formula	space group	case	theory	result
RuI$_{3}$	R$\bar{3}$, #148	-	rev-vdW-DF2	density of states N(E) averaged over approximately E$_{F}$ ± 0.2 eV 1.203 states/eV per atom
Nb$_{3}$ZrSi$_{2}$	Fmm2, #42	(010)-plane biaxial strain: -1%	r2SCAN meta-GGA	density of states N(E) averaged over approximately E$_{F}$ ± 0.2 eV 0.614 states/eV per atom; total energy per atom referenced to zero strain 3.895 meV/atom; mean in-plane stress (negative in compression) -3.607 GPa
CrAg3	Pm-3m	-	WC	density of states N(E) averaged over approximately E$_{F}$ ± 0.2 eV 0.343 states/eV per atom; average electron speed at the Fermi level 7.335 10⁵ m/s; degree of spin polarisation around E$_{F}$ -20.68 %; largest atomic spin magnetic moment 3.797 μB
In$_{2}$Ni$_{3}$	P$\bar{3}$m1, #164	-	TPSS	density of states N(E) averaged over approximately E$_{F}$ ± 0.2 eV 0.796 states/eV per atom
Al$_{2}$NiIr$_{2}$CoHf$_{2}$	P$\bar{4}$m2, #115	-	r²SCAN+SOC	density of states N(E) averaged over approximately E$_{F}$ ± 0.2 eV 0.410 states/eV per atom; largest atomic spin magnetic moment 1.423 μB; largest single-atom μ$_{orb}$ (magnitude) 0.032 μB
RhAl5	P-3m1	-	r2SCAN meta-GGA	density of states N(E) averaged over approximately E$_{F}$ ± 0.2 eV 0.439 states/eV per atom
Pd$_{3}$Co$_{3}$Fe	Imm2, #44	at a pressure of 12 GPa	DFT (PBEsol)	density of states N(E) averaged over approximately E$_{F}$ ± 0.2 eV 0.803 states/eV per atom; degree of spin polarisation around E$_{F}$ -64.28 %; largest atomic spin magnetic moment 2.733 μB
BaIrRh2In4	R-3m	+4.5% biaxial strain in the (11-20) plane, other dimensions held	DFT (PBEsol)	density of states N(E) averaged over approximately E$_{F}$ ± 0.2 eV 0.588 states/eV per atom; total energy per atom referenced to zero strain 41.27 meV/atom; mean in-plane stress (negative in compression) 5.840 GPa
Bi$_{2}$SnMg	P4/mmm, #123	-	DFT (PBEsol)	density of states N(E) averaged over approximately E$_{F}$ ± 0.2 eV 0.519 states/eV per atom; average electron speed at the Fermi level 9.221 10⁵ m/s
TaNb3As2P2	C2	-	SCAN	density of states N(E) averaged over approximately E$_{F}$ ± 0.2 eV 0.137 states/eV per atom
TiTa$_{3}$C$_{2}$Ge$_{2}$	P3m1, #156	-	HSEsol	density of states N(E) averaged over approximately E$_{F}$ ± 0.2 eV 0.371 states/eV per atom
Cu$_{3}$ScO$_{6}$	Cmmm, #65	-0.5% uniaxial strain parallel to [010]	v2-sregTM	density of states N(E) averaged over approximately E$_{F}$ ± 0.2 eV 0.663 states/eV per atom